Simulation summary

With r2SCAN, we obtain for ZnEuSbH (#129) a crystallographic density D_x of 7.10 g cm⁻³, an energy relative to competing phases of -20 meV atom⁻¹, a cohesive energy of the solid of 2.79 eV/atom and a total DOS at the Fermi energy of 0.17 per eV per atom.
Calculations on CrMnRbTe₃ (#156) with r2SCAN+rVV10 yield a crystallographic density D_x of 5.52 g cm⁻³, a cohesive energy of the solid of 3.29 eV/atom and a total DOS at the Fermi energy of 0.078 per eV per atom.
Calculations on Tc₂TaSi (#63) with r2SCAN yield a crystallographic density D_x of 11.53 g cm⁻³, an energy relative to competing phases of 31 meV atom⁻¹, a cohesive energy of the solid of 6.81 eV/atom and a total DOS at the Fermi energy of 0.60 per eV per atom.
With PBE, we obtain for ZrVC (P4/nmm) a crystallographic density D_x of 6.26 g cm⁻³, a cohesive energy of the solid of 7.01 eV/atom and a total DOS at the Fermi energy of 0.87 per eV per atom.